DFT results

Calculations on a Zn atom (bonded to 4 O; 2.72 Å from the defect) at an O vacancy holding one H (charge +1; as H on metal; the missing O was bonded to 1 In and 3 Zn; nearest metals Zn at 2.0 Å, Zn at 2.2 Å, In at 2.6 Å, Zn at 2.7 Å and Zn at 3.2 Å) in amorphous In-Zn mixed oxide with a molar In-to-Zn ratio of 1:5 with LAK on r²SCAN geometries (remark: such values missed their lab check; a learned potential made the glass) yield a zinc-67 quadrupolar coupling C_Q of 37.4 MHz.

Calculations on a Zn atom (bonded to 4 O; 2.54 Å from the defect) at interstitial H (charge +1; as a hydroxyl; nearest metals Ga at 2.5 Å, Zn at 2.5 Å, Zn at 2.8 Å, Ga at 3.0 Å and Zn at 3.3 Å) in amorphous Ga-Zn mixed oxide with a molar Ga-to-Zn ratio of 1:2 with HSE06 on r²SCAN geometries (remark: such values missed their lab check; a learned potential made the glass; includes a lasting rearrangement of the glass) yield a zinc-67 quadrupolar coupling C_Q of -17.0 MHz.

With r²SCAN, we obtain for a Zn atom (bonded to 3 O and 1 H; to 4 O without the defect; 1.79 Å from the defect) at an O vacancy holding one H (charge +1; as H on metal; the missing O was bonded to 5 Zn; nearest metals Zn at 1.9 Å, Zn at 2.3 Å, Zn at 2.3 Å, Zn at 2.4 Å and Zn at 2.7 Å) in amorphous Ga-Zn mixed oxide with a molar Ga-to-Zn ratio of 1:5 (remark: such values missed their lab check; a learned potential made the glass) a zinc-67 quadrupolar coupling C_Q of 25.7 MHz and an electric-field-gradient (EFG) asymmetry η of 0.28.